Calculations on a nearest-neighbor N_O–Sn_In pair in monoclinic InGaZnO4 (indium gallium zinc oxide) (space group #10) (Ga and Zn ordered in rows, charge 0, on the O site with 1 Ga at 1.94 Å and 3 In at 2.21 to 2.23 Å and the In site with 6 O at 2.17 to 2.23 Å, atom: Ga with 4 O at 1.90 to 2.25 Å and 1 N at 1.92 Å, 1.9 Å from the defect) with r²SCAN ΔSCF (remark: such values missed their lab check, which had only other elements) yield a core-level Ga 2p binding-energy shift (relative to the perfect crystal) of -0.31 eV, an initial-state part of the Ga 2p shift (relative to the perfect crystal) of -0.18 eV and a final-state (screening) part of the Ga 2p shift (relative to the perfect crystal) of -0.13 eV.